compound & space group & system & functional & remark & result \\
\hline
rutile-type TiO$_{2}$ incorporating 1 Mg on the Ti sublattice and 1 Mg in the interstices per 16 formula units & - & T = 0 K, single domain, strain fixed at the zero-stress geometry, most favorable configuration found, SG Cm, ideal rutile cell axes, a ≤ b & r²SCAN+rVV10 with PBEsol's Born charges and ε∞ & this method missed its lab check; the rutile cell can't hold a distortion that may lower it; undoped rutile TiO2 comes out much too soft & ΔD/(ε$_{0}$ ΔE) along c between E = ±1 MV/cm 83.2; c-axis induced polarization at E = 1 MV/cm 7.28 μC/cm²; W$_{st}$ (1 MV/cm, E ∥ c) 3.64 J/cm³ \\
α-cristobalite SiO2(101) with 4.9 single silanols per nm² & - & Hf atom (in Cl2HHfO2; bonded to 2 O and 2 Cl, and to 2 O of the surface) of the adsorbed product of the step O-HfCl3* + H2O2 → O-HfCl2(OOH)* + HCl (earlier: HfCl4 binds at O-H and loses Cl as HCl), coverage 0.61 per nm² & PBEsol ΔSCF on r²SCAN+rVV10 geometries & its lab check passed, but had no case like this; its calibration, in a metal, may not carry over; the product may have lower forms; less sure for a transition metal in a compound & Hf 4f7/2 binding energy (referenced to the vacuum level of the adsorbate-free surface, calibrated to one measured line) 22.79 eV \\
breaking of the Ge-Si bond in a cluster model of SiGe, Ge(SiH$_{3}$)(OH)$_{2}$-SiH$_{3}$, on reaction with F⁻ in the aqueous phase & - & no further explicit waters, etchant at 1 mol/L, associative path & LC-ωPBE-D3(BJ)/SMD//B3LYP-D4 & this method missed its lab check; the change with temperature is unreliable; with so few waters the separated reactants lie too high, so the etchant seems too reactive; ωB97M-V's barriers for Ge and SiGe are far above those from measured etch rates & log10 of the pseudo-first-order Eyring rate constant per bond in s⁻¹ at 80 °C and 1 mol/L etchant 0.1 \\
isolated neutral C–Sr atom pair & - & zero of energy at infinitely separated atoms, lowest electronic state obtained & scalar-relativistic CCSD(T) & not checked against measurements & energy relative to the separated atoms at R = 0.125 Å 10663.9 eV; energy relative to the separated atoms at R = 0.15 Å 7689.2 eV; energy relative to the separated atoms at R = 0.2 Å 4459.0 eV; energy relative to the separated atoms at R = 0.25 Å 2889.6 eV; energy relative to the separated atoms at R = 0.3 Å 1963.2 eV; energy relative to the separated atoms at R = 0.35 Å 1352.2 eV \\
Si & P63/mmc & Zr on Si's site at the I3 (T2) stacking fault on (0001), charge 0 & PBEsol on rescaled r²SCAN geometries (VASP) & not checked against measurements & E$_{seg}$ at the site nearest the fault plane, negative for binding 0.577 eV; ΔE$_{seg}$ (most favorable site near the fault, negative = segregation favored) -0.022 eV \\
Pt(111)-supported Pt2 cluster & - & lowest-energy structure found, unreacted with the surface & r²SCAN+rVV10 & this method missed its lab check; the program warned about an electronic state & energy released per atom when isolated adatoms aggregate into the cluster (positive if exothermic) 0.16 eV; dissociation energy for loss of one atom as an isolated adatom 0.32 eV; energy per atom relative to the bulk metal 1.11 eV; binding energy per atom relative to free atoms (positive = bound) 5.00 eV \\
wurtzite AlN with 25% Mg and 12.5% Ta on the cation sublattice & - & (0001) growth plane, -3% biaxial strain, one quasi-random Al$_{30}$Mg$_{12}$Ta$_{6}$N$_{48}$ simulation cell, free of domain walls & DFT (r2SCAN) & not checked against measurements & piezoelectric constant e$_{33}$ 1.18 C/m2; piezoelectric constant e$_{31}$ -0.69 C/m2; piezoelectric constant e$_{15}$ -0.50 C/m2; substrate-clamped piezoelectric coefficient (e$_{31}$,f) -1.11 C/m2 \\
clean (100) surface of TiN & - & reaction SiH2I2 → SiH2I* + I* at a full inhibitor layer of aniline (bound by aniline → C6H6N* + ½ H2; 4.5 per nm²), less one molecule per cell,, 1.78 nm² periodic slab model & optB88-vdW//r²SCAN+rVV10 & not checked against measurements & reaction energy before product desorption, relative to the separated reactants -0.83 eV \\
NiAl & Pm$\bar{3}$m & interstitial S diffusion, P_S$_{2}$ = 1 bar, hypothetical dilute solution with compound formation suppressed & r²SCAN + harmonic transition-state theory & not checked against measurements; the small cell strains the saddle, raising its energy & log10 P (permeability in atoms/m/s, T = 100 °C) -37.6; log10 P (permeability in atoms/m/s, T = 400 °C) -13.0; log10 P (permeability in atoms/m/s, T = 800 °C) -1.6 \\
interstitial O near the interface of amorphous SiO2 on amorphous InGaZnO4 & - & 3.0 Å into the amorphous InGaZnO4 from interface 2, bonded to 1 In + 1 O at charge +1, bonded to 3 In at charge -2 & hybrid DFT (HSE06) & one site in one model; includes a wider rearrangement of the stack; this method missed its lab check & +1/0 trap level above the valence band edge of amorphous InGaZnO$_{4}$ 1.47 eV; separation between the amorphous InGaZnO$_{4}$ conduction-band edge and the +1/0 trap level, E$_{C}$ − E$_{t}$ 1.16 eV; +1/0 trap level above the valence band edge of amorphous SiO$_{2}$ 2.63 eV; separation between the amorphous SiO$_{2}$ conduction-band edge and the +1/0 trap level, E$_{C}$ − E$_{t}$ 4.84 eV \\
low-density amorphous InGaZnO$_{4}$ (4.75 g/cm³) & - & O atom (bonded to 1 In, 1 Ga and 1 Zn; 2.48 Å from the defect) at an O vacancy holding two H (charge +2; as one H on metal and a hydroxyl; the missing O was bonded to 2 In, 1 Ga and 1 Zn; nearest metals Zn at 2.0 Å, Ga at 2.1 Å, In at 2.6 Å, In at 2.7 Å and Ga at 3.3 Å) & LAK on r²SCAN geometries & such values missed their lab check; a learned potential made the glass; the sign means little, as η is near 1 & ¹⁷O quadrupolar coupling constant C_Q 4.12 MHz \\
hydroxyl-terminated monoclinic HfO$_{2}$($\bar{1}$11) with 2.3 terminal and 2.3 bridged OH per nm² & - & band of the rock of CH3 bonded to Si (mixed with the antisymmetric Si-C stretch of CH3 bonded to Si; the 3rd highest in wavenumber of 3 such; 3 modes per cell) at the reacting site after the step O-H* + SiMe3Cl → O-SiMe3* + HCl, slab model with a cell area of 1.3 nm² & DFT-PBEsol & such values missed their lab check in r2SCAN+rVV10; the product may have lower forms & intensity-weighted ⟨ν̃_harm⟩ 657 1/cm \\
Nb(110) with 3.3 F per nm² on its terrace & - & etch step *NbO + *F → NbOF(g) (the Nb is an adatom, and takes F from the terrace), 1.23 nm² cell & r²SCAN+rVV10 & the open-shell product is less sure & ZPE correction to the reaction energy with products fully separated -0.03 eV \\
perovskite phase of CaTiO$_{3}$ & - & Pm phase under (001) epitaxial strain of -2% & HSE06 on r²SCAN+rVV10 geometries & not checked against measurements & calculated band gap E$_{g}$ 4.19 eV \\
clean (111) surface of copper & - & HfCl4 adsorbed on a full inhibitor layer of 1,3-dimethylimidazol-2-ylidene (bound by IMe → C5H7N2* + ½ H2; 3.4 per nm²), 1.48 nm² periodic slab model & rev-vdW-DF2//r²SCAN+rVV10 & not checked against measurements; the adsorbed precursor has a lower state, perhaps behind a barrier & ΔE$_{ads}$ for the molecularly adsorbed state (negative = stable) -0.60 eV \\
the reaction ZnF* → Zn* + F* on W(110) & - & - & harmonic transition-state theory on RPBE//rev-vdW-DF2 & - & log10 k$_{fwd}$ (s⁻¹) at 200 °C 12.3; log10 k$_{fwd}$ (s⁻¹) at 300 °C 12.4; log10 k$_{fwd}$ (s⁻¹) at 400 °C 12.4; common logarithm of the rate constant of the back reaction in s⁻¹ per site, at 300 °C and unit coverages 10.6 \\